DFT results

According to HSE06-D3(BJ)//r2SCAN+rVV10 with a ωB97M-V cluster correction, the reaction O-Si(SiCl3)Cl2* + H2 → O-SiH(SiCl3)Cl* + HCl (co-reactant's ligand exchange; following O-H* + Si2Cl6 → O-Si(SiCl3)Cl2* + HCl; the grafted Si is bonded to one O of the surface; SiCl3 = trichlorosilyl) on α-cristobalite SiO2(101) with 4.9 single silanols per nm² (1.63 nm² cell) (remark: r2SCAN+rVV10 missed its lab check on barriers) has an activation energy E_a measured from the adsorbed state of 2.14 eV, a barrier height measured from the separated reactants of 2.06 eV, a reverse activation energy relative to the adsorbed products of 1.36 eV and an effective activation barrier E_eff (maximum height of any state above any preceding state, desorption included) of 2.14 eV.